Calculated properties

Ta2SiC (space group P63/mmc) by r2SCAN (remark: without LO-TO splitting) -> top optical phonon 622 cm-1
Pt<sub>2</sub>Cu<sub>3</sub> (space group R-3m) by vdW-DF3-opt1 -> density of states within about 0.2 eV of the Fermi level 0.374 states/eV per atom
InGaO3 (space group Cmc21), -1.5% uniaxial strain along [100] by HSE06+D3(BJ) -> lowest optical phonon at the zone centre (negative if imaginary) 70.57 cm⁻¹
Ag<sub>2</sub>GeMoN<sub>4</sub> (space group I-4) by HSE06 -> calculated smallest direct gap 1.900 eV